Computed values

We ran r2SCAN on Pr$_2$Co$_{15}$Al$_2$ in R$\bar{3}$m, rhombohedral and found that its bulk elastic modulus is 143 GPa.
When Li$_2$FeI$_4$ in P$\bar{4}$2m, tetragonal is calculated with r2SCAN, the bulk elastic modulus is 12 GPa.